Simulation summary

Within LAK on r2SCAN+rVV10 geometries, V-doped 2H-MoS2 (P63/mmc) with 4.17% of Mo sites substituted (7.7×10²⁰ cm⁻³) (layered bulk crystal, periodic neutral dopants, pristine r2SCAN+rVV10 cell, no SOC) (remark: not checked against measurements) is found to have a Fermi level below the valence band edge of 0.353 eV and a Fermi level below the conduction band edge of 1.380 eV.
the gas-phase dissociative ionization e⁻ + Al(SiH3) → Al⁺ + SiH3 + 2 e⁻ was studied in PBE0-D3(BJ)//ωB97X-D3(BJ) (remark: not checked against measurements), where its thermochemical threshold energy at 0 K equals 8.44 eV.
A H–vacancy defect pair (H(i)–V(Ga)) in GaN (most stable geometry for each charge state) was studied in HSE (remark: not checked against measurements), where its transition level above the valence band top at a hydrostatic volume change of -1.5% (-1/-2) equals 1.775 eV, its transition level above the valence band top at a hydrostatic volume change of +1.5% (-1/-2) equals 1.770 eV, its transition level above the valence band top at -2% biaxial strain in the (001) plane (-1/-2) equals 1.738 eV, its transition level above the valence band top at +2% biaxial strain in the (001) plane (-1/-2) equals 1.663 eV, its transition level above the valence band top at -1% strain under uniaxial stress along [100] in the most favourable orientation (-1/-2) equals 1.730 eV and its transition level above the valence band top at +1% strain under uniaxial stress along [100] in the most favourable orientation (-1/-2) equals 1.733 eV.
An O atom (bonded to 3 In and 1 Ga; 3.86 Å from the defect) at interstitial H (charge -1; as a hydroxyl; nearest metals Zn at 2.3 Å, Zn at 2.4 Å, Ga at 2.5 Å, In at 2.7 Å and In at 3.0 Å) in amorphous In-Ga-Zn oxide (In:Ga:Zn = 1:2:1) was studied in HSE06 on r2SCAN geometries (remark: such values missed their lab check; a learned potential made the glass; metals trap two of the electrons, and in HSE06 such forms are almost never as stable as charge +1), where its quadrupole coupling C_Q of ¹⁷O equals 2.19 MHz.